DFT results

crystal; space group; case; method; result; measured
BaAg₂SiSe₄; I222, No. 23; -; r2SCAN+rVV10; volume 26 Å³ per atom; -
BaS; F4̄3m, No. 216; -; r2SCAN+rVV10; calculated VBM–CBM gap 3.0 eV; BaS (Fm-3m): band gap 4.0 eV
Pt₂B; Pc, No. 7; treated as non-magnetic; r2SCAN; volume 13 Å³ per atom; -
ZnCN2; R-3m; -; r2SCAN+D4; density 4.18 g/cm³; -